Computed values

DFT-PBEsol run on Cr3GaC in Cmcm, (110) surface, 5.4 Å film (remark: doubtful) finished: surface energy per unit area = 2.74 J m⁻²
DFT-r2SCAN run on Li4Sr3Ge2N6 in C2/m, #12, neutral Ge vacancy, 45-atom cell, chemical potentials of the pure elements finished: energy of formation = 7.27 eV
DFT-HSE06 run on intermetallic YbPdZn (0 0 1) surface in Pnma, #62, 15.6 Å thick finished: WF = 2.76 eV
vdW-DF-cx run on strontium ruthenium lead oxide (SrRuPb2O6) in P2_1/c, #14, (0 0 1) slab, 16.6 Å thick finished: magnetization M = 0.12 μ_B/atom
PBEsol+DMFT run on intermetallic ScMn2Al5 in I4/mmm, #139, neutral Sc vacancy, calculated in a cell of 32 atoms finished: largest long-lived d-shell local moment in the paramagnetic state = 2.680 μ_B, max. d-shell μ_inst = 3.054 μ_B
SCAN+rVV10 run on intermetallic Ca2LaIr (0 1 0) surface in Pnma, #62, 9.6 Å thick (remark: doubtful: it includes the strain energy of another functional's geometry) finished: surface energy per unit area = 0.66 J m⁻²
DFT-HSE06 run on barium selenide (Ba2Se3) in Cmc2_1, #36 finished: computed min. direct gap = 1.808 eV
DFT-HSE06 run on Mo4AlS8 in F-43m, Ti substituting for Mo, 1 in 8 (remark: doubtful) finished: net spin magnetic moment per cell = 2 μ_B, maximum local spin moment = 0.604 μ_B
HISS run on intermetallic MgZrZn2, (110)-oriented film, thickness ≈ 9 Å finished: computed band gap = 0.00 eV
DFT-r2SCAN run on Ta8Ru in I4/mmm, (110) surface, 13.8 Å film finished: DOS within ~0.2 eV of E_F = 0.944 states/eV per atom
HSE06+D3(BJ) run on Bi3Sb5O4S8 in Imm2 finished: optical transition energy (median) = 2.562 eV
r²SCAN+rVV10 run on post-perovskite MgSiO3 (1 1 0) surface, 7.7 Å thick finished: computed band gap = 3.42 eV; vs experiment: bulk MgSiO3 (enstatite, Pbca): band gap = 8.8 eV (300 K, normal-incidence specular reflectance)
DFT-r2SCAN run on Nb3CN2 in P-6m2, #187, F substitutional on N (site 2 of 3), on 1 of 16 sublattice sites finished: DOS within ~0.4 eV of E_F = 0.316 states/eV per atom
DFT-r2SCAN run on CaScAu4 in P4/mmm, Li substituting for Au (next to 5 Au, 4 Ca and 1 Sc), 1 in 16 finished: unit-cell edge length a = 3.609 Å, unit-cell parameter c = 9.051 Å, ⟨d_NN⟩ (dopant site, 10-fold coordination) = 2.973 Å, atomic volume change ΔΩ/Ω_0 = -0.177 %
DFT-PBEsol run on barium yttrium sulfide (BaY2S3) in P-3m1, #164 (remark: without LO-TO splitting) finished: top zone-centre optical mode = 291 cm⁻¹
DFT-HSE06 run on La6CN2 in P-1, (110) surface, 9.2 Å film finished: WF = 2.56 eV
DFT-HSE06 run on Zn3S2Se in I-4m2, #119, neutral O at an interstitial site, calculated in a cell of 30 atoms finished: maximum displacement of a host atom from its unrelaxed position = 0.458 Å
MS-B86bl run on uranium copper arsenide (UCu2As2) in P-3m1, #164 finished: DOS within ~0.4 eV of E_F = 0.723 states/eV per atom, spin polarisation near the Fermi level = 89.58 %, maximum local spin moment = 2.023 μ_B
DFT-PBEsol run on Ba2Zn4In3Sn in C222 finished: DOS within ~0.4 eV of E_F = 0.410 states/eV per atom
optB88-vdW run on Cd2GeAs4 in Pnma, #62 (remark: doubtful: it includes the strain energy of another functional's geometry) finished: formation energy from the elements = -0.05 eV/atom
DFT-PBEsol run on bismuth oxide (BiO2) in P-1, #2, Ru substitutional on Bi (6-fold site), on 1 of 12 sublattice sites finished: net spin magnetic moment per cell = 3 μ_B, maximum local spin moment = 1.426 μ_B
DFT-r2SCAN run on intermetallic V7Sn in I4/mmm, #139, Nb substitutional on vanadium (8-fold site), on 1 of 28 sublattice sites finished: DOS within ~0.4 eV of E_F = 1.106 states/eV per atom
DFT-r2SCAN run on intermetallic Co3Cu2 in Cm, #8, neutral N at an interstitial site, calculated in a cell of 30 atoms finished: DOS within ~0.4 eV of E_F = 0.739 states/eV per atom, spin polarisation near the Fermi level = -59.31 %, maximum local spin moment = 1.970 μ_B
rVV10 run on intermetallic Ti6PdIn in Pm-3, #200, Au substitutional on Pd, on 1 of 4 sublattice sites finished: DOS within ~0.4 eV of E_F = 1.334 states/eV per atom
DFT-HSE06 run on Co2Ge3O8 (1 0 0) surface in C2/m, #12, 14.3 Å thick finished: computed band gap = 3.67 eV
HISS run on potassium tin telluride (K2Sn3Te5) in C2/m, #12, (0 1 0) slab, 9.0 Å thick (remark: doubtful: it includes the strain energy of another functional's geometry) finished: surface energy per unit area = 0.24 J m⁻²
DFT-PBEsol run on CaOCl, neutral Cl vacancy in a sheet, calculated in a cell of 24 atoms (remark: doubtful) finished: electron affinity χ = 5.59 eV
DFT-r2SCAN run on SnTe3 in P4/nmm, (100) surface, 11.0 Å film (remark: doubtful) finished: DOS within ~0.2 eV of E_F = 0.319 states/eV per atom
DFT-PBEsol run on sodium oxide (NaO) in Immm, #71, (0 1 0) slab, 12.1 Å thick finished: surface energy per unit area = 0.51 J m⁻²
DFT-r2SCAN run on intermetallic NbFe8Al3 in P3m1, #156, neutral Al vacancy (next to 3 Al, 12 Fe and 1 Nb), calculated in a cell of 36 atoms finished: DOS within ~0.4 eV of E_F = 0.691 states/eV per atom, spin polarisation near the Fermi level = -19.53 %, net spin magnetic moment per cell = 50.92 μ_B, maximum local spin moment = 2.520 μ_B
PET-OMat-S (machine-learned potential) run on Na2Ga2GeSe6 in Fdd2, #43, Al substitutional on Ge, on 1 of 4 sublattice sites finished: energy of substitution = -0.99 eV
DFT-r2SCAN run on In7AsSb6 in I-4m2, Hg substituting for In (site 2 of 4), 1 in 14 finished: unit-cell edge length a = 4.573 Å, unit-cell parameter c = 45.64 Å, ⟨d_NN⟩ (dopant site, 4-fold coordination) = 2.800 Å, atomic volume change ΔΩ/Ω_0 = -0.404 %